DFT results

clean Cu(100), ordered monolayer of the thiol C12H23F3S (R-SH → RS* + ½ H2, R = 12,12,12-trifluorododecyl), Γ = 3.94 molecules nm⁻², 1/cell
functional: rev-vdW-DF2
remark: not checked against measurements; without the metal adatoms that real thiolates bind
SAM formation energy per molecule vs the unfunctionalized surface and gas-phase precursor (negative if exothermic): -2.47 eV
reaction energy per unit area relative to the uncoated surface and gas-phase molecules (negative = favorable): -9.7 eV/nm²